DFT results

- CaGeO2S (P4mm): rMS-RPBEl volume 15 A^3/atom